Computed values

orthorhombic Ti3Mo2Pt(010) surface (Cmmm, No. 65) (19.9 Å thick layer) was studied in HSE06, where its workfunction equals 4.3 eV.